[r2SCAN+SOC] Y6Rh5Cu in Cmmm, (010) slab, d_slab = 21.5 Å: electron work function = 3.44 eV
[r2SCAN+rVV10] FeTa2O6 in C2/m, (010) slab, d_slab = 3.8 Å: ionization potential = 4.09 eV